Calculated properties

PET-OMat-S (machine-learned potential) run on Ti3WNi2 [P4/mmm], (110) surface, 8.7 Å film finished: surface energy γ = 2.03 J m⁻²
DFT (PBEsol) run on Ca1 O4 U1 [R-3m, rhombohedral], neutral Va(Ca), 24-atom cell finished: total spin magnetic moment of the cell = 2 Bohr magnetons, max. atomic spin moment m_s = 0.248 Bohr magnetons
optB88-vdW run on (111)-oriented Sr1 Tl3 surface [Pm-3m, cubic], 14.1 Å film finished: near-Fermi-level density of states (DOS, window half-width ≈ 0.2 eV) = 0.636 states/eV per atom
DFT (PBEsol) run on CaAl2O4 (calcium monoaluminate) [P2_1/m, monoclinic], Rh(Ca), 1 in 4 finished: calculated electronic gap between occupied and empty levels = 0.988 eV